Crystal & Symmetry & Case & Theory & Shortest He-Si distance [Å] & Shortest He-Ir distance [Å] & Distance of He from the nearest ideal Si site (a vacated one) [Å] & Length of He's hop [Å] \\
\hline
iridium monosilicide & Pnma & He diffusing interstitially, on the way He takes a site of Si and pushes that atom out, at the highest saddle for diffusion along [010], He next to 4 Si and 6 Ir, host Si displaced off the lattice sites & r²SCAN & 2.26 & 2.29 & 1.37 & 1.70 \\